Formula & Symmetry & Method & r²SCAN adhesion energy per unit area on aluminum (111) [J/m²] & r2SCAN wetting ratio with Al(111) \\
\hline
Al$_{3}$CuY$_{2}$ & Cm & DFT-r2SCAN & 1.83 & 0.971 \\
Ti2Si & I4/mcm & DFT-r2SCAN & 3.38 & 1.793 \\